| crystal | symmetry | case | theory | remark | result | expt. |
|---|---|---|---|---|---|---|
| CuCl | I4₁/amd | +0.8% axial strain in the [100] direction | DFT-PBEsol | - | calculated direct band gap 1.395 eV | unstrained CuCl (F-43m): band gap 3.31 eV |
| Al₃SbAs₂ | P3m1 | - | DFT-PBEsol | doubtful | electron effective mass m* 0.10 m0 | - |
| ZrWN2 | P-3m1 | - | MACE-MPA-0 (machine-learned potential) | - | formation energy per atom -0.69 eV per atom | - |
| YNaF₄ | R3̄m | - | DFT-PBEsol | - | average volume per atom 13.7 Å³ per atom | - |
| post-perovskite IrCaO₃ | - | +0.8% (001) biaxial strain | DFT-PBEsol | - | longest O bond length in the first coordination shell 2.042 angstrom; ε⊥ (normal to the (001) plane) -0.474 % | - |
| CdSn3O4 | P4mm | on the lattice of MgSn3O4 | r2SCAN+rVV10 | doubtful: the gap is so narrow that the bands may be inverted | hole effective mass (harmonic mean over directions) 0.717 m0 | - |
| Zn₂HgSeTe₂ | P3m1 | +3% (101̄0) biaxial strain | DFT-r2SCAN | - | E_strained − E_unstrained 13.40 meV atom⁻¹; direction-averaged in-plane stress σip (positive for tension) 2.424 GPa | - |
| 39R-SiC | R3m | +1.5% (0001) biaxial strain | PET-OMAD-S (machine-learned potential) | - | E_strained − E_unstrained 8.020 meV atom⁻¹; direction-averaged in-plane stress σip (positive for tension) 8.045 GPa | - |